First-principles data

tetragonal YAu5As (P4/mmm) by HSE06 → density of states within about 0.2 eV of the Fermi level 0.368 states/eV per atom
tetragonal Cu2MnI4 (I-42m) by TASK → largest spin moment on one atom 4.499 μB
Y2SiAlC (P4/mmm) by PBEsol → bulk modulus 103 GPa
ScTaP2 (R-3m) by MACE-MPA-0 (machine-learned potential) (remark: without LO-TO splitting) → top optical phonon 340 cm⁻¹